{"formula": "HfZrN2", "sg": "R-3m", "case": "interstitial H atom (H_i)", "xc": "DFT-r2SCAN", "binding energy for single-H insertion [eV]": -1.32, "volume change on inserting one H atom [Å3]": 3.2, "change in total magnetic moment of the cell on adding one H atom [μ_B]": 0.00}
{"formula": "Hg4TeSe2S", "sg": "I-42m", "xc": "r2SCAN+rVV10", "heat of formation [eV atom⁻¹]": -0.20}
{"formula": "ErCuAs2", "sg": "P4/nmm", "case": "(102) surface", "xc": "RPBE", "DFT-RPBE adsorption energy E_ads of H [eV]": -0.13}
{"formula": "TlPrTe4", "sg": "P4/nbm", "xc": "DFT-r2SCAN", "atomic volume [A^3/atom]": 35.3}
{"formula": "perovskite SmNiO3(121)", "sg": "Pnma", "xc": "DFT-r2SCAN", "ΔE_ads(OH) at the r²SCAN level [eV]": -0.85, "ΔE_ads(OOH) at the r²SCAN level [eV]": 2.44, "OH adsorption energy minus OOH adsorption energy with the r2SCAN meta-GGA functional [eV]": -3.29}
{"formula": "CaZn2F6", "sg": "P-31m", "xc": "r2SCAN+rVV10", "crystallographic density Dx [g/cm3]": 4.11, "decomposition energy ΔEd (compound minus competing phases) [meV/atom]": 24, "cohesive energy (E_coh) [eV atom⁻¹]": 4.36}
{"formula": "V3N2", "sg": "R-3c", "case": "interstitial He atom (He_i)", "xc": "DFT-r2SCAN", "binding energy for single-He insertion [eV]": -3.99, "volume change on inserting one He atom [Å3]": 4.4, "change in total magnetic moment of the cell on adding one He atom [μ_B]": 0.91}
{"formula": "NaCdBi", "sg": "Pnma", "xc": "DFT-PBEsol", "modulus of rigidity (G) [GPa]": 10, "elastic modulus [GPa]": 28}
{"formula": "NiCu2", "sg": "P-3m1", "xc": "DFT-r2SCAN", "remark": "the magnetic order is undecided", "magnetization M [μ_B/atom]": 0.00}
{"formula": "Zr2NbC3", "sg": "P-3m1", "xc": "DFT-r2SCAN", "heat of formation [eV atom⁻¹]": -0.90}
{"formula": "BaBi3", "sg": "Pm-3m", "xc": "DFT-r2SCAN", "crystallographic density Dx [g/cm3]": 9.31, "decomposition energy ΔEd (compound minus competing phases) [meV/atom]": 74, "cohesive energy (E_coh) [eV atom⁻¹]": 2.75, "electronic density of states at the Fermi level N(EF) [per eV per atom]": 0.52}
{"formula": "HgCdS2", "sg": "P3m1", "xc": "r2SCAN+rVV10", "crystallographic density Dx [g/cm3]": 6.18, "decomposition energy ΔEd (compound minus competing phases) [meV/atom]": 25, "cohesive energy (E_coh) [eV atom⁻¹]": 2.55}
{"formula": "MnAs2O6", "sg": "P-31m", "case": "ion: Li, by: interstitial, directions: 1", "xc": "HSE06 (on a learned potential's structures, which DFT didn't relax again where its forces were small, with any size correction from that potential's own relaxations, and in HSE06's lattice)", "HSE06 migration barrier of interstitial Li along the lowest-energy path [eV]": 0.797}
{"formula": "Cr(100)", "sg": "Im-3m", "xc": "DFT-r2SCAN", "workfunction [eV]": 3.73, "measured": "work function = 4.46 eV (single crystal, (100) face)"}
{"formula": "Y2ZrO5", "sg": "Pnma", "xc": "the study of doping limits (r2SCAN, against HSE06's band edges)", "n-type doping limit below the conduction band minimum [eV]": 0.82, "p-type doping limit relative to the valence band maximum [eV]": 1.59}
{"formula": "Li4GeO4", "sg": "Cmcm", "xc": "DFT-r2SCAN", "elongation of the equilibrium crystal shape": 1.53, "flatness of the Wulff construction": 1.06, "percentage of total facet area from the dominant form in the equilibrium morphology [%]": 58, "weighted surface energy γ̄ (Wulff shape) [J m⁻²]": 0.74, "ΔEf (5 nm particle) [eV atom⁻¹]": -2.086, "Wulff shape sphericity Ψ": 0.85}
{"formula": "beta-tin Ge", "sg": "I41/amd", "case": "(101) surface", "xc": "DFT-r2SCAN", "surface energy σ [J m⁻²]": 0.51, "measured": "Ge (Fd-3m): surface energy = 1.06 J/m² ({111} implied)"}
{"formula": "Fe31Cu", "sg": "Fm-3m", "xc": "DFT-r2SCAN", "bulk modulus B [GPa]": 179}
{"formula": "CaLa3O4Se3(013)", "sg": "Amm2", "xc": "DFT-r2SCAN", "surface energy σ [J m⁻²]": 0.60}
{"formula": "Ba3Zn2Ga", "sg": "C2/c", "xc": "DFT-r2SCAN", "crystallographic density Dx [g/cm3]": 4.92, "decomposition energy ΔEd (compound minus competing phases) [meV/atom]": 4, "cohesive energy (E_coh) [eV atom⁻¹]": 2.27, "electronic density of states at the Fermi level N(EF) [per eV per atom]": 0.66}
{"formula": "CeSiO", "sg": "Cmcm", "xc": "DFT-r2SCAN", "bulk modulus B [GPa]": 65}
{"formula": "CaGd2Ni2Sn7(151)", "sg": "Cmmm", "xc": "DFT-r2SCAN", "remark": "on (151), next to Ni", "activation barrier Ea for H2(ads) dissociation calculated with the r2SCAN functional [eV]": 0.23, "transition-state energy ETS for dissociative adsorption of H2 (r²SCAN) [eV]": 0.02}
{"formula": "LiGd2RuO6", "sg": "P2_1/c", "xc": "DFT-r2SCAN", "modulus of rigidity (G) [GPa]": 67, "elastic modulus [GPa]": 173}
{"formula": "Ag3F8", "sg": "P2_1/c", "xc": "DFT-HSE06", "calculated band gap [eV]": 2.49}